Computed values

MoSi4C5 in R3m
functional: MACE-MPA-0 (machine-learned potential)
volume per atom: 11 Å^3/atom

ordered Sn0.5Si0.5C3 in Amm2
functional: r2SCAN meta-GGA
volume per atom: 17 Å^3/atom

InGaZnO4 in R3m
functional: PET-MAD-S 1.6 (machine-learned potential)
volume per atom: 12 Å^3/atom

Ba2La2Cu2Se3S3 in Pm
functional: GGA-PBEsol
volume per atom: 27 Å^3/atom

CoPt12Ni3 in P4/mmm
functional: GGA-PBEsol
volume per atom: 14 Å^3/atom

Mg4Au3Ge in R-3m
functional: GGA-PBEsol
volume per atom: 18 Å^3/atom

Co3Ni4 in I4/mmm
functional: MEAM (force field)
volume per atom: 11 Å^3/atom

SrPb2Sb2 in R-3m
functional: r2SCAN meta-GGA
volume per atom: 35 Å^3/atom